HfF₄(1̄11), reaction Hf* + 4 F* + 2 Hhfac(g) → Hf vacancy + HfF2(hfac)2(g) + 2 HF(g) at a top Hf atom (originally bonded to 6 F), surface unit cell of 1.78 nm² by RPBE//r2SCAN+rVV10 (remark: r2SCAN+rVV10 missed its lab check on which materials etch) -> energy of the overall reaction per atom removed 1.49 eV
fluorinated α-Al2O3(0001), with 15.3 F per nm², reaction Al* + 3 F* + 2 CH3COOH(g) → Al vacancy + AlF(CH3COO)2(g) + 2 HF(g) at a top Al atom (originally bonded to 3 O and 3 F), 1.37 nm² cell by ωB97M-V//r2SCAN+rVV10 (remark: r2SCAN+rVV10 missed its lab check on which materials etch) -> energy of the overall reaction per atom removed 4.24 eV